Calculations on Y8Si11 in P-6m2, No. 187 with r²SCAN yield a cell volume per atom of 22.5 Å3/atom.
Calculations on Ag2MnGeTe4 in I-42m, No. 121 with r²SCAN yield a shear modulus of 14 GPa and a modulus of elasticity of 38 GPa.
Calculations on a neutral sulfur vacancy defect in Sr2ZnS3 in Pnma, No. 62 (S-rich growth conditions) with r²SCAN yield a ΔEf of 3.68 eV.
Calculations on Heusler ScNi2Al with PBEsol yield a crystal density of 5.88 g/cm³, a decomposition energy ΔEd (compound minus competing phases) of -6 meV/atom and an electronic DOS g(EF) of 0.56 per eV per atom.
Calculations on a sulfur vacancy defect in ZnAl4S7 in Pmn21, No. 31 with the study of a defect in DD-RSH-CAM (on r2SCAN+rVV10's structures) yield a DD-RSH-CAM depth of the defect's deepest level from the nearer band edge of 1.92 eV and a DD-RSH-CAM depth of the anion-vacancy donor level below the CBM of 3.28 eV.
Calculations on NaLuO2 in R-3m, No. 166 with r2SCAN+rVV10 yield a crystal density of 7.41 g/cm³, a decomposition energy ΔEd (compound minus competing phases) of -144 meV/atom and a cohesive energy Ec of 5.97 eV per atom.
Calculations on Rb2VO3 in Cmce, No. 64 with r2SCAN+rVV10 yield a magnetization M of 0.00 μB/atom.
With a search for surface states (r2SCAN), we obtain for BaTe2O6 in Cmcm a calculated energy depth to which empty surface states extend into the bandgap of 0.00 eV, a calculated extent of occupied surface states into the band gap of 0.00 eV and a calculated portion of the bandgap spanned by surface states of 0.00 eV.
With r2SCAN+rVV10, we obtain for a neutral oxygen vacancy defect in KTlO in C2/m, No. 12 (O-rich growth conditions) a ΔEf of 3.48 eV.
Calculations on Zn2AlO2N in Pca21, No. 29 with r2SCAN+rVV10 yield a heat of formation of -1.70 eV per atom.
Calculations on Mg2Si2AsP3 in C2, No. 5 with HSE06 yield a calculated energy gap of 1.93 eV.
With the study of a defect (r2SCAN+rVV10, against HSE06's band edges), we obtain for a thallium atom occupying a magnesium lattice site in MgIn2SnAs4 in I-42m, No. 121 a defect formation energy for a midgap Fermi level, minimized over the allowed atomic chemical potentials of 0.15 eV.